{"compound": "rhombohedral Ni3Si4(11-20) slab", "space_group": "R-3m", "system": "slab thickness = 5.4 Å", "method": "hybrid DFT (HSE06)", "WF [eV]": 5.01}
{"compound": "Fe5Al", "space_group": "P4/mmm", "system": "Si substituting for Al, 1 in 4", "method": "PBEsol+DMFT", "maximum long-time d-shell magnetic moment in the paramagnetic phase [μB]": 1.980, "maximum instantaneous local moment of a d shell [μB]": 2.424}
{"compound": "orthorhombic NaLiCuAs", "space_group": "Ama2", "method": "SOGGA", "average volume per atom [Å3/atom]": 18.0}
{"compound": "K2AlF6", "space_group": "P-3m1", "system": "(10-10) surface, 9.7 Å film", "method": "DFT (r2SCAN)", "surface energy per unit area [J/m2]": 0.27}
{"compound": "hexagonal Ba3ZrRu2O9", "space_group": "P63/mmc", "system": "tungsten dopant on a ruthenium site, substitution level 1/4", "method": "DFT (r2SCAN)", "N(E) within ~0.4 eV of E_F [states/eV per atom]": 0.343}
{"compound": "Sr3Pd2Ge4", "space_group": "C2/m", "system": "(110) surface, 7.8 Å film", "method": "DFT (PBEsol)", "N(E) within ~0.2 eV of E_F [states/eV per atom]": 0.611}
{"compound": "tetragonal Sc4ZrN4", "space_group": "I4/m", "system": "bismuth dopant on a scandium site, substitution level 1/16", "method": "hybrid DFT (HSE06)", "N(E) within ~0.4 eV of E_F [states/eV per atom]": 0.280}
{"compound": "tetragonal ZnInAlTe4", "space_group": "I-4", "system": "germanium dopant on an aluminum site, substitution level 1/5", "method": "DFT (r2SCAN)", "computed width of the largest electronic gap close to E_F [eV]": 0.807, "computed occupied-unoccupied gap [eV]": 0.337}